Simulation summary

| Crystal | Space group | System | Method | Remark | Result |
|---|---|---|---|---|---|
| trigonal Cu3PO4 | P-3m1 | - | LDA | doubtful: it includes the strain energy of another functional's geometry | heat of formation -1.37 eV atom⁻¹ |
| Ba2AlNbO6 | Fm-3m | at 1.5 GPa | MS2 | - | computed direct band gap 3.306 eV |